First-principles data

According to r2SCAN+rVV10, a surface Ni atom (bonded to 4 Si, and to C of the adsorbate; level with the adsorbate-free surface's top heavy atom) beside reacted CF3COOH (split into OH (on Si) and C2F3O (on Ni and Si)) on clean NiSi(010) (Pnma setting, b the shortest axis) (adsorption density 0.89 nm⁻²) (remark: the thin slab distorts; the surface is metastable, as it has a lower form; other products may be lower) has a shortest bond length Ni-Si of 2.24 Å, a longest bond length Ni-Si of 2.28 Å and a bond length Ni-C (to the adsorbate) of 2.11 Å.